At the hybrid DFT (HSE06) level, Pt4PdNi5 (P4/mmm, no. 123) shows a calculated band gap of 0.00 eV.

According to DD-r2SCANH, a neutral Al vacancy (site 2 of 4) in GaAl7As8 (Amm2) (64-atom cell) has a calculated maximum bandgap in the neighbourhood of the Fermi energy of 1.152 eV, a net spin magnetic moment per cell of 3 Bohr magnetons and a largest local spin magnetic moment μ_spin of 0.329 Bohr magnetons.

At the SevenNet-l3i5 (machine-learned potential) level, the (11-20) surface of Ru3Pt2Ni (P3m1) (4.1 Å film) shows a surface energy per unit area of 2.12 J/m2.

According to hybrid DFT (HSE06), VPtGa(100) (I4mm, no. 107) (slab thickness = 9.7 Å) has a density of states within about 0.2 eV of the Fermi energy of 0.344 states/eV per atom.

According to TM, the point defect Cr(Cd) in cadmium silicon phosphide chalcopyrite (substituted fraction x = 1/10) (remark: doubtful: it includes the strain energy of another functional's geometry) has a substitution energy of 0.71 eV.

At the DFT-PBEsol level, TiMoAl2 (Imm2) shows a Debye temperature (elastic) of 440.1 K.

According to DFT (r2SCAN), Co4PtNi8(110) (C2/m, no. 12) (slab thickness = 9.6 Å) has a surface energy per unit area of 2.50 J/m2.

At the DFT (r2SCAN) level, the (001) surface of Pt8Ge (I4/mmm) (5.9 Å film) shows a WF of 5.64 eV.

At the MN15-L level, the point defect Zn(Cu) (next to 7 Al and 7 Cu) in Cu4Al3 (R-3, no. 148) (12.5% Zn-doped) shows a density of states within about 0.4 eV of the Fermi energy of 0.250 states/eV per atom.

According to r2SCAN+rVV10, Sc2TeS (R3m, no. 160) (remark: doubtful: it includes the strain energy of another functional's geometry) has an E_f of -1.78 eV per atom.

According to DFT-PBEsol, the point defect Sn(V) in V2Cr3 (I4/mmm, no. 139) (substituted fraction x = 1/10) has a density of states within about 0.4 eV of the Fermi energy of 0.886 states/eV per atom.

According to DFT-PBEsol, Pt3Ni5(110) (P4/mmm, no. 123) (slab thickness = 7.5 Å) has a WF of 5.33 eV.